Computed values

| compound | space group | system | functional | remark | result |
|---|---|---|---|---|---|
| NO* → N* + O* on Si-terminated NiSi2(111) | - | - | optB88-vdW//rev-vdW-DF2 | not checked against measurements; the surface itself rearranges | reaction energy (each species adsorbed separately) -1.36 eV |
| ruthenium metal (Ru) | Fm-3m | Pd_Ru at the ISF on the (111) plane | RPBE on rescaled r2SCAN geometries (VASP) | not checked against measurements | segregation energy (on the site nearest the fault plane, negative if bound) 0.412 eV; segregation energy (on the lowest site near the fault, negative if bound) -0.047 eV |